{"formula": "alpha-Al2O3", "sg": "R-3c", "case": "Rh on Al's site, charge -2, spin 1, about C3 symmetry, nucleus: O with 4 Al at 1.80 to 2.08 Å, 4.25 Å from the atom with the most spin, mean of 3 alike", "xc": "r2SCAN on HSE06 geometries", "net spin on the atom (in its Voronoi cell) [electrons]": 0.003}
{"formula": "diffusion of N toward the bulk at the Al/Ir-terminated IrAl(110) surface", "case": "initial state: most stable surface site, final state: most stable subsurface site down to 2.15 Å, moving atom: the most weakly adsorbed of 3 N per cell (5.9 nm⁻²), others remain adsorbed", "xc": "BEEF-vdW + harmonic transition-state theory on rescaled rev-vdW-DF2 geometries and vibrations", "remark": "not checked against measurements; the layer reconstructs the surface, and other reconstructions may be lower; metastable, as a structure with two adatoms bonded lies lower; a lower route may have been missed; the saddle leads to a state with another adatom moved", "log10 of the rate constant in s⁻¹ (200 °C)": -6.6, "log10 of the rate constant in s⁻¹ (300 °C)": -3.2, "log10 of the rate constant in s⁻¹ (400 °C)": -0.8}
{"formula": "CoAl (cobalt aluminide)", "sg": "#221", "case": "uniaxial tension along [111] superimposed on a constant hydrostatic pressure of 4 GPa, other stress components relaxed, stress and strain relative to the hydrostatic state", "xc": "DFT-r2SCAN", "remark": "run without spin, though a magnetic state lies lower at the highest stress", "true tensile stress (at 30% tensile strain) [GPa]": 36.0, "true tensile stress (at 32.5% tensile strain) [GPa]": 35.4}
{"formula": "amorphous In-Ga-Zn oxide (In:Ga:Zn = 4:1:1)", "case": "O atom (of a hydroxyl; neighbours In at 2.14 Å (which has 5 O), Zn at 2.21 Å (4 O), In at 2.27 Å (6 O); H at 0.984 Å; 0.98 Å from the defect) at interstitial H (charge -1; as a hydroxyl; nearest metals In at 2.4 Å, Ga at 2.5 Å, In at 2.5 Å, In at 2.6 Å and Zn at 2.7 Å)", "xc": "HSE06 on r2SCAN geometries", "remark": "such values missed their lab check; a learned potential made the glass; it may ionize in a larger cell; metals trap two of the electrons, and in HSE06 such forms are almost never as stable as charge +1; includes a lasting rearrangement of the glass", "quadrupole coupling C_Q of ¹⁷O [MHz]": -5.29, "field-gradient asymmetry η": 0.71}
{"formula": "Si at the Ru(0001)/TiN(001) coincidence interface", "case": "solute coverage 1 atom per 1.01 nm², 16:11 coincidence cell, 4.3° rotation, TiN strained 3.1% and -0.2%", "xc": "DFT-r2SCAN", "remark": "this method missed its lab check; an idealized interface, with no sites tried inside the TiN", "Rice-Wang change in the work of separation per solute atom (negative if embrittling) (solute on the TiN fracture surface) [eV]": 2.37, "change in the work of separation per area (solute on the TiN fracture surface) [J/m²]": 0.37}
{"formula": "Sc,Cl-codoped t-Hf0.5Zr0.5O2 (P42/nmc) with 6.25% Sc on the cation sublattice and 3.12% Cl on the anion sublattice", "case": "unstressed, disorder represented by a single Hf15Zr15Sc2O62Cl2 quasirandom cell", "xc": "r2SCAN+rVV10", "remark": "this method missed its lab check; the tetragonal cell is distorted, and is tetragonal only on average", "energy relative to the polar Pca21 phase [meV per formula unit]": 44.4}
{"formula": "TiSi (titanium monosilicide)", "sg": "#62", "case": "Ir_Si center", "xc": "PBEsol on r2SCAN geometries", "remark": "not checked against measurements", "solution energy (against bulk Ir and bulk Si) [eV]": 1.06}
{"formula": "monoclinic hafnium oxide", "case": "nearest-neighbor C_O–La_Hf pair, 3-coordinate O site, mean O–Hf bond length 2.08 Å, spin-only moments 1 μB (charge +2) and 2 μB (charge +1), charge +2 in a higher-lying local minimum", "xc": "DFT-HSE06", "remark": "it has rearranged away from the named sites; one charge is never the lowest (negative U); such barriers missed their lab check, and real ones can be far lower", "classical capture barrier from the configuration-coordinate curves (electron capture at charge +2) [eV]": 0.58, "Marcus capture barrier (electron capture at charge +2) [eV]": 0.65}
{"formula": "polar orthorhombic (Pca21) Hf0.5Zr0.5O2 with Ba on 3.12% of the cation sites and compensating vacancies on 1.56% of the O sites", "case": "(001) film, 0% biaxial strain, one Zr16Hf15BaO63 SQS, lowest-barrier unconstrained switching path found, 32 f.u.", "xc": "HSE06 on r2SCAN+rVV10 geometries", "theoretical band gap (at the transition state) [eV]": 5.53}
{"formula": "H_i near the SiO2/Si0.75Ge0.25(110) interface, Si0.75Ge0.25 coherently strained to Si", "case": "distance to interface 1 = 4.3 Å, in a-SiO2, CN(Si) = 1 at q = +1, CN(Si) = 1 at q = -1", "xc": "DFT-HSE06", "remark": "one site in one model; its rebonding leaves an atom further out short of a bond", "net spin moment (charge state -1) [μB]": 0.00, "length of the H atom's shortest bond, to Si (charge state -1) [Å]": 1.486, "intrinsic atomic orbital (IAO) charge of the H atom (charge state -1) [e]": -0.21}
{"formula": "clean hexagonal La2O3(0001)", "case": "surface O atom (bonded to 3 La, and to Si of the adsorbate; 0.5 Å above the adsorbate-free surface's top heavy atom) beside reacted SiH2Cl2 (split into ClH2Si (on La and O) and Cl (on La)), surface coverage 0.83 nm⁻²", "xc": "PBEsol ΔSCF on r2SCAN+rVV10 geometries", "remark": "its lab check passed, but had no case like this; other products may be lower; a little less sure, as it converged slowly", "core-level O 1s binding energy (from the vacuum level of the adsorbate-free surface, calibrated to one measured line) [eV]": 535.58}
{"formula": "single Ni adatom on unpassivated W-terminated WC(0001)", "xc": "RPBE", "remark": "the same calculation in r2SCAN+rVV10 missed its lab check on metal adatoms", "adsorption energy from the free atom (negative if bound) [eV]": -4.109}
{"formula": "Mg on Ga's site with added H near the interface of Si3N4 on the polar faces of Al0.25Ga0.75N", "case": "3.1 Å into the Al0.25Ga0.75N from interface 1, the metal face, (0001), of Al0.25Ga0.75N against Si3N4", "xc": "DFT-HSE06", "remark": "one site in one model; its depth differs with its charge; not checked against measurements", "binding energy (positive if bound) relative to a free H atom (Fermi level at the VBM of Al0.25Ga0.75N) [eV]": 5.52, "binding energy (positive if bound) relative to a free H atom (Fermi level at mid-gap of Al0.25Ga0.75N) [eV]": 3.66, "binding energy (positive if bound) relative to a free H atom (Fermi level at the CBM of Al0.25Ga0.75N) [eV]": 1.80}
{"formula": "NH2/NH-terminated β-Si3N4(0001) (6.0 NH2 nm⁻², 6.0 NH nm⁻²)", "case": "those unreacted N-H bonds that were held in place (12 per cell) around the step N-H* + HfBr4 → N-HfBr3* + HBr, 1.5 nm² per periodic cell", "xc": "finite-field PBEsol", "remark": "not checked against measurements; the product may have lower forms; each bond is taken as a local mode", "summed infrared intensity of their stretches (after the step, field normal to the surface) [km/mol]": 109}
{"formula": "CoSi", "sg": "P213", "case": "randomly placed Co atoms on Si sites, 3.1 per 100 lattice sites, or 6% of the Si sites, begun with parallel moments", "xc": "DFT-PBEsol", "density of states at the Fermi level [states/(eV atom)]": 0.55}
{"formula": "Co (cobalt)", "sg": "#225", "case": "N-O interstitial pair, separated by 3.65 Å, 1 host atom adjacent to both, 6 Co around N, 6 Co around O, 108-site supercell", "xc": "DFT-r2SCAN", "magnetic moment of N [μB]": 0.02, "magnetic moment of O [μB]": 0.16}
{"formula": "lone Ag ad-atom on Mo(211)", "xc": "transition-state theory on PBEsol with r2SCAN+rVV10's prefactor", "remark": "the same calculation in r2SCAN+rVV10 missed its lab check on barriers", "rate per path of hopping in the easiest direction (25 °C) [s⁻¹]": 3.1e+08, "rate per path of hopping in the easiest direction (100 °C) [s⁻¹]": 1.6e+09, "rate per path of hopping in the easiest direction (250 °C) [s⁻¹]": 1e+10, "rate per path of hopping in the easiest direction (400 °C) [s⁻¹]": 3e+10}
{"formula": "RhAl", "sg": "Pm-3m", "case": "Mn on Al's site, rich limits set by the pure elements or spontaneous vacancies, ignoring other compounds", "xc": "DFT-r2SCAN", "remark": "not checked against measurements", "solution energy (Rh-rich, Mn from bulk Mn) [eV]": -1.21, "solution energy (Al-rich, Mn from bulk Mn) [eV]": 0.58}
{"formula": "non-crystalline In–Ga–Zn oxide with [In]:[Ga]:[Zn] = 1:2:1", "case": "In atom (bonded to 6 O; 3.51 Å from the defect) at interstitial H (charge +1; as a hydroxyl; nearest metals Ga at 2.4 Å, Zn at 2.6 Å, Ga at 2.7 Å, Ga at 3.3 Å and In at 3.4 Å)", "xc": "HSE06 on r2SCAN geometries", "remark": "such values missed their lab check, which had only other elements; a learned potential made the glass", "quadrupole coupling C_Q of ¹¹⁵In [MHz]": 217}
{"formula": "amorphous Ta60Ti15N25", "case": "melt-quenched", "xc": "r2SCAN on PBEsol geometries", "remark": "a learned potential made the glass", "density of states at the Fermi level [states/(eV atom)]": 0.55}
{"formula": "GaAlSb2", "sg": "#115", "case": "W_Al center, ordered alloy, elemental reference states for all atomic chemical potentials", "xc": "DFT-HSE06", "remark": "a hybrid suits this metal reservoir poorly; not checked against measurements", "formation energy with Fermi level in mid gap [eV]": 4.20, "most stable charge with Fermi level in mid gap [e]": 1, "formation energy with Fermi level at valence band top (charge +1) [eV]": 3.65, "formation energy with Fermi level at valence band top (charge 0) [eV]": 4.26, "formation energy with Fermi level at valence band top (charge -1) [eV]": 5.29}
{"formula": "interstitially incorporated V in amorphous Ru50Zr50", "case": "starting positions at the largest voids, after relaxation, mean over sites", "xc": "DFT-r2SCAN", "remark": "this method missed its lab check; a learned potential made the glass; some hops end in hardly any well; single hops understate the barrier to diffusion", "barrier of the easiest single hop [eV]": 1.18}
{"formula": "fluorinated bixbyite In2O3(111) with 3.4 bridging F per nm²", "case": "recoil ejection of F from the surface, 1.78 nm² slab at 0 K, outermost F launched along the outward normal, 2 bonds to substrate In", "xc": "r2SCAN molecular dynamics", "remark": "not checked against measurements; the fragment may still share charge with the slab where its flight was stopped", "outward kinetic energy left to the F once it has escaped (estimated after a recoil of 5.29 eV) [eV]": 0.16}
{"formula": "cleavage of the Zn–Te bond by H3PO4 in water for the Zn(OH)(H2O)2-TeH cluster model of ZnTe", "case": "3 extra explicit H2O, [etchant] = 1 M, incoming ligand coordinates to the metal first", "xc": "ωB97M-V/C-PCM//B3LYP-D4", "remark": "this method missed its lab check; the metal has fewer neighbors than in many solids, so may react far more easily than its film; the metal may hold too few waters; ωB97M-V's barriers on metals are below measured ones", "Gibbs energy barrier at 25 °C (largest rise from the reactants or any minimum reached first) [kJ/mol]": 51.2, "log10 of the Eyring rate per bond in s⁻¹ (25 °C, 1 mol/L of etchant)": 3.8}